tetragonal carborundum [No. 119], ε$_{biax}$ = +1% in the (001) plane by r2SCAN (remark: doubtful) -> energy relative to the unstrained structure 1.139 meV per atom
monoclinic GeSi$_5$N$_8$ [No. 6], ε$_{biax}$ = -1.6% in the (001) plane by GFN1-xTB (tight binding) -> energy relative to the unstrained structure 6.056 meV per atom, average of the two in-plane principal stresses (tension taken as positive) -5.302 GPa
tetragonal BaTiO3 [P4mm], +0.75% biaxial strain in the (001) plane by rigid-ion Morse (force field) (remark: doubtful) -> energy relative to the unstrained structure 0.885 meV per atom, average of the two in-plane principal stresses (tension taken as positive) 1.520 GPa
orthorhombic CdHgPBr [No. 25], uniaxial strain ε = +1% along [010] by PBEsol -> energy relative to the unstrained structure 0.743 meV per atom, uniaxial stress (tension positive) 0.864 GPa
SnSe, sheet, +0.75% biaxial strain in its plane by PET-OMat-S (machine-learned potential) -> energy relative to the unstrained structure 1.194 meV per atom, average in-plane stress σ$_{2D}$ (+ tensile, − compressive) 0.540 N/m
CdCl2 [R-3m], +1.5% shear strain between [0001] and [1-100] by LDA -> energy relative to the unstrained structure 0.115 meV per atom, σ$_{shear}$ 0.109 GPa
hexagonal aluminium diboride [No. 191], ε$_{biax}$ = +2.25% in the (10-10) plane by WC -> energy relative to the unstrained structure 12.04 meV per atom, average of the two in-plane principal stresses (tension taken as positive) 9.430 GPa
rhombohedral HgCdSTe [No. 160], ε$_{biax}$ = -0.75% in the (10-10) plane by PBEsol -> energy relative to the unstrained structure 0.686 meV per atom, average of the two in-plane principal stresses (tension taken as positive) -0.487 GPa
monoclinic HfMoO$_5$ [No. 6], uniaxial strain ε = +3% along [100] by PET-OMAD-S+D3(BJ) (machine-learned potential) -> energy relative to the unstrained structure 4.914 meV per atom, uniaxial stress (tension positive) 3.827 GPa
Na2CaNI [P4/mmm], +3% uniaxial strain along [100], other dimensions held by PBE+D2 -> energy relative to the unstrained structure 3.714 meV per atom, uniaxial stress (tension positive) 1.861 GPa
monoclinic Pb$_5$S$_4$Se [No. 12], ε$_{biax}$ = +1.5% in the (001) plane by r2SCAN -> energy relative to the unstrained structure 3.892 meV per atom, average of the two in-plane principal stresses (tension taken as positive) 1.539 GPa
orthorhombic Ga$_4$AlAs$_5$ [No. 44], uniaxial strain ε = -0.75% along [100] by GFN1-xTB (tight binding) -> energy relative to the unstrained structure 0.313 meV per atom, uniaxial stress (tension positive) -0.581 GPa
vacancy-ordered double perovskite potassium hexachlorotitanate(IV) [No. 225], uniaxial strain ε = -1.6% along [110] by PET-OMAD-S (machine-learned potential) -> energy relative to the unstrained structure 0.465 meV per atom, uniaxial stress (tension positive) -0.387 GPa
monoclinic Pb$_6$SeS$_5$ [No. 12], (010) in-plane biaxial strain of +1.5%, no out-of-plane cell relaxation by PBE -> energy relative to the unstrained structure 4.407 meV per atom, average of the two in-plane principal stresses (tension taken as positive) 1.700 GPa
Zn3In2S6 [P3m1], +1.5% uniaxial strain along [1-100] by rev-vdW-DF2 -> energy relative to the unstrained structure 0.984 meV per atom, uniaxial stress (tension positive) 1.086 GPa
rhombohedral Cd$_2$TiSnO$_6$ [No. 146], ε$_{biax}$ = -1.6% in the (0001) plane by PET-MAD-S 1.6 (machine-learned potential) -> energy relative to the unstrained structure 6.770 meV per atom, average of the two in-plane principal stresses (tension taken as positive) -5.470 GPa
hcp metallic silver [No. 194], ε$_{biax}$ = +1.2% in the (10-10) plane by PBEsol (remark: doubtful) -> energy relative to the unstrained structure 2.442 meV per atom
HP3-silicon(IV) sulfide, ε$_{biax}$ = +1.5% in the (001) plane by PBE+D3(BJ) -> energy relative to the unstrained structure 0.692 meV per atom, average of the two in-plane principal stresses (tension taken as positive) 0.353 GPa
RuCo2Ni2Si10 [R-3m], -1% biaxial strain in the (0001) plane by SevenNet-0 (machine-learned potential) -> energy relative to the unstrained structure 1.027 meV per atom, average of the two in-plane principal stresses (tension taken as positive) -1.240 GPa
HfSn3O8 [Pm], -1.6% uniaxial strain along [100] by PBE -> energy relative to the unstrained structure 0.150 meV per atom, uniaxial stress (tension positive) -0.098 GPa
monoclinic Sn$_3$GeSi$_2$N$_8$ [No. 6], ε$_{biax}$ = +1.5% in the (100) plane by SevenNet-l3i5+D3(BJ) (machine-learned potential) -> energy relative to the unstrained structure 3.057 meV per atom, average of the two in-plane principal stresses (tension taken as positive) 2.343 GPa
Al2AsSb [R3m], +3% uniaxial strain along [11-20] by PBE -> energy relative to the unstrained structure 6.069 meV per atom, uniaxial stress (tension positive) 2.402 GPa
hcp gold, [1-100], [0001] shear strain component = +5.4% by MACE-MPA-0 (machine-learned potential) -> energy relative to the unstrained structure 3.285 meV per atom, σ$_{shear}$ 1.053 GPa
monoclinic YSc$_4$N$_5$ [No. 12], ε$_{biax}$ = +2% in the (001) plane by r2SCAN -> energy relative to the unstrained structure 12.03 meV per atom, average of the two in-plane principal stresses (tension taken as positive) 8.024 GPa